Formula; Space group; Case; Theory; Remark; Result
Nb2N; #162; Bi_Nb center; optB86b-vdW on r2SCAN geometries; not checked against measurements; Bi impurity formation energy, referenced to bulk Bi and bulk Nb 4.69 eV
gaseous SiBr3I; -; name: tribromoiodosilane; binary-encounter-Bethe (BEB) theory on G0W0 levels//ωB97X-D3(BJ); not checked against measurements; "electron-impact total ionization cross section (TICS) at 12 eV 1.10 Å²; electron-impact total ionization cross section (TICS) at 15 eV 4.72 Å²; electron-impact total ionization cross section (TICS) at 20 eV 10.2 Å²; electron-impact total ionization cross section (TICS) at 30 eV 16.6 Å²; electron-impact total ionization cross section (TICS) at 50 eV 20.6 Å²; electron-impact total ionization cross section (TICS) at 70 eV 20.6 Å²"
beryllium at the [1-10] tilt Σ3 (112) symmetric coincidence-site-lattice grain boundary in BCC Mo; -; 1 solute atom per 0.73 nm²; RPBE; the same calculation in r2SCAN missed its lab check; solute binding energy at the most stable site relative to a substitutional site in bulk Mo, negative if bound -0.14 eV
β-Si3N4(0001) surface with 6.0 NH2 and 6.0 NH groups per nm²; -; "C atom (in a molecule with no bond to the surface; bonded to N and 3 C; one of 2 alike) of intact adsorbed W(NtBu)2(NMe2)2, coverage 0.67 × 10¹⁴ cm⁻²"; HSE06 ΔSCF on r2SCAN+rVV10 geometries; not checked against measurements; core-level C 1s binding-energy shift (relative to C bonded to N and 3 C in gaseous W(NtBu)2(NMe2)2) -0.78 eV
a bilayer of α-In2Se3-type Al2Te3 (fourfold side down) on α-In2Se3-type Al2Te3 (fourfold side up) sliding from AcBbA BaAcB to AcBbA CbBaC stacking; -; sites lettered from the bottom, anions in capitals; optB86b-vdW; "not checked against measurements; sensitive to the choice of valence shells; a change to the β form may be easier than sliding"; "sliding barrier (out of AcBbA CbBaC stacking) 22.62 meV per unit cell; sliding barrier per area (out of AcBbA CbBaC stacking) 1.562 meV/Å²; sliding barrier (out of AcBbA BaAcB stacking) 16.62 meV per unit cell"
O_i near the a-HfO2/1L-WSe2 interface; -; 6.8 Å from interface 2 in a-HfO2, bonded to 3 Hf for q = 0 and to 3 Hf for q = -2; HSE06+D3(BJ); "one site in one model; the defect moves or rebonds away from this site"; "total spin magnetic moment (q = 0) 0.00 Bohr magnetons; nearest-neighbour distance of the O atom (O–Hf), q = 0 1.967 Å; IAO partial charge on O (charge state 0) -0.81 e"
zinc-blende InP; #216; Si_In center, net charge +1 e; HSE06 (partly with r2SCAN force constants) + T-matrix; "not checked against measurements; the defect's scattering is probably a little low; a charged defect's resonance can depend on the cell's size"; lowest resonance frequency of phonon scattering from scattering phase shifts, sharp and broad resonances alike 3.2 THz
H-passivated Ge(100)-(2×1), each dimer atom bonded to one H; -; "reaction Ge-H* + Si2Cl6 → Ge-Si(SiCl3)Cl2* + HCl (ligand exchange on a hydrogen-ended surface; SiCl3 = trichlorosilyl), 1.28 nm² surface cell"; ωB97M-V//r2SCAN+rVV10; not checked against measurements; "E_a from the adsorbed state 1.93 eV; transition-state energy relative to the separated reactants 1.26 eV; barrier for the back reaction of the adsorbed products 1.32 eV; overall barrier height, largest energy difference between any state and a later, higher one, counting desorption 1.93 eV"
GaN with dual cation substitution by Ca (25%) and Nb (12.5%) in the layered-hexagonal (h-BN-type) phase, layers held planar; -; 0 GPa, Ga30Ca12Nb6N48 quasirandom supercell, single configuration; HSE06 on r2SCAN+rVV10 geometries; not checked against measurements; energy difference from the wurtzite phase, E − E_wurtzite 230.3 meV per formula unit
amorphous InGaZnO4 with 6.9 OH groups/nm²; -; "O atom (in C6H15O3Ti; bonded to C and Ti, and to Ga of the surface) of the adsorbed product of the step O-Ti(OiPr)3* + H2O → O-Ti(OH)(OiPr)2* + iPrOH (earlier: Ti(OiPr)4 binds at O-H and loses OiPr as iPrOH), coverage 0.86 × 10¹⁴ cm⁻²"; r2SCAN ΔSCF on r2SCAN+rVV10 geometries; "its lab check passed, but had no case like this; one small patch, and a learned potential made the glass; the surface is metastable, as it has a lower form; the product may have lower forms"; "O 1s core-level binding energy (CLBE, from the surface's pre-adsorption vacuum level, aligned to one measured peak) 536.52 eV; O 1s chemical shift referenced to the substrate's own O 1s line 1.97 eV; O 1s XPS shift due to initial-state effects, measured from the substrate's own peak 1.10 eV; O 1s final-state shift vs. the substrate line 0.87 eV"
Si; #227; Al substituting for Si at the 90° Shockley partial, Burgers vector 1/6⟨112⟩, line along ⟨110⟩, glide plane (111), core structure: glide set, with the single-period reconstruction, one defect per 15.4 Å of line; r2SCAN meta-GGA; this method missed its lab check; binding energy to the dislocation in charge state -1 (positive = attractive) 0.47 eV
Cu(C2H5) adsorbed on Al/Cu-terminated θ-CuAl2(101); -; -; optB88-vdW//rev-vdW-DF2; the same calculation in rev-vdW-DF2 missed its lab check; formation energy with Cu(s), CH4(g) and H2(g) as reference states 1.21 eV